Simulation summary

When an In atom (bonded to 6 O; 3.68 Å from the defect) at an O vacancy holding one H (charge +1; as H on metal; the missing O was bonded to 3 Ga; nearest metals Ga at 1.7 Å, Ga at 2.1 Å, Ga at 2.2 Å, Ga at 3.4 Å and Ga at 3.6 Å) in amorphous In-Ga oxide (In:Ga = 1:5) is calculated with LAK on r2SCAN geometries (remark: such values missed their lab check, which had only other elements; a learned potential made the glass; the structure isn't a minimum in HSE06), the ¹¹⁵In quadrupole coupling C_Q (eQV_zz/h) is 91 MHz.

When an In atom (with a share of the trapped electrons; neighbours O at 2.10, 2.14 and 2.15 Å; nearest metal Zn at 2.63 Å; 2.47 Å from the defect) at interstitial H (charge -1; as a hydroxyl; nearest metals Zn at 2.4 Å, In at 2.5 Å, Zn at 2.7 Å, In at 2.8 Å and In at 3.0 Å) in a-InGaZnO (In:Ga:Zn = 4:1:1) is calculated with HSE06 on r2SCAN geometries (remark: such values missed their lab check, which had only other elements; a learned potential made the glass; it may ionize in a larger cell; metals trap two of the electrons, and in HSE06 such forms are almost never as stable as charge +1), the ¹¹⁵In quadrupole coupling C_Q (eQV_zz/h) is -359 MHz and the η (EFG) is 0.33.

We ran HSE06 on r2SCAN geometries on an In atom (bonded to 5 O; 3.96 Å from the defect) at an O vacancy (charge +2; the missing O was bonded to 3 In; nearest metals In at 2.3 Å, In at 2.5 Å, In at 3.0 Å, In at 3.6 Å and In at 3.7 Å) in In-Zn-O in the amorphous phase (In:Zn at. ratio 5:1) (remark: such values missed their lab check, which had only other elements; a learned potential made the glass; includes a lasting rearrangement of the glass) and found that its ¹¹⁵In quadrupole coupling C_Q (eQV_zz/h) is 177 MHz.

We ran LAK on r2SCAN geometries on an In atom (with a share of the trapped electrons; neighbours O at 2.09, 2.17, 2.18 and 2.25 Å; nearest metal In at 3.02 Å; 2.69 Å from the defect) at interstitial H (charge -1; as a hydroxyl; nearest metals Ga at 2.3 Å, In at 2.6 Å, In at 2.7 Å, Ga at 2.7 Å and Ga at 2.7 Å) in In-Ga-O in the amorphous phase (In:Ga at. ratio 1:1) (remark: such values missed their lab check, which had only other elements; a learned potential made the glass; metals trap two of the electrons, and in HSE06 such forms are almost never as stable as charge +1; includes a lasting rearrangement of the glass) and found that its ¹¹⁵In quadrupole coupling C_Q (eQV_zz/h) is -187 MHz and its η (EFG) is 0.17.

We ran HSE06 on r2SCAN geometries on an In atom (bonded to 4 O; 3.59 Å from the defect) at interstitial H (charge -1; as H on metal; nearest metals In at 1.8 Å, Zn at 1.9 Å, Ga at 2.7 Å, Zn at 2.8 Å and In at 3.6 Å) in a-InGaZnO (In:Ga:Zn = 2:1:2) (remark: such values missed their lab check, which had only other elements; a learned potential made the glass; usually not the lowest form at this charge; includes a lasting rearrangement of the glass) and found that its ¹¹⁵In quadrupole coupling C_Q (eQV_zz/h) is -322 MHz.

We ran LAK on r2SCAN geometries on an In atom (bonded to 5 O and 1 H; to 6 O without the defect; 2.03 Å from the defect) at an O vacancy holding one H (charge -1; as H on metal; the missing O was bonded to 2 In and 2 Ga; nearest metals In at 1.9 Å, Ga at 2.1 Å, In at 2.2 Å, Ga at 2.3 Å and Ga at 3.4 Å) in In-Ga-O in the amorphous phase (In:Ga at. ratio 2:1) (remark: such values missed their lab check, which had only other elements; a learned potential made the glass; it may ionize in a larger cell; metals trap two of the electrons, and in HSE06 such forms are almost never as stable as charge +1; includes a lasting rearrangement of the glass) and found that its ¹¹⁵In quadrupole coupling C_Q (eQV_zz/h) is -285 MHz.

When an In atom (bonded to 6 O; 3.08 Å from the defect) at interstitial H (charge +1; as a hydroxyl; nearest metals In at 2.7 Å, In at 2.8 Å, Zn at 2.8 Å, In at 2.9 Å and In at 3.1 Å) in In-Zn-O in the amorphous phase (In:Zn at. ratio 2:1) is calculated with LAK on r2SCAN geometries (remark: such values missed their lab check, which had only other elements; a learned potential made the glass), the ¹¹⁵In quadrupole coupling C_Q (eQV_zz/h) is 206 MHz.

When an In atom (bonded to 6 O at 2.09 to 2.44 Å) in a-InGaZnO (In:Ga:Zn = 3:2:1) (defect-free, melt-quenched sample 4) is calculated with LAK on r2SCAN geometries (remark: such values missed their lab check, which had only other elements; a learned potential made the glass), the ¹¹⁵In quadrupole coupling C_Q (eQV_zz/h) is -182 MHz.